We ran PET-MAD-S 1.6 (machine-learned potential) on Ir2CuAl (P4mm) and found that its formation energy from the elements is -0.23 eV per atom.

We ran MACE-MPA-0 (machine-learned potential) on HfSn3Zr4P2 (No. 69) and found that its formation energy from the elements is 0.20 eV per atom.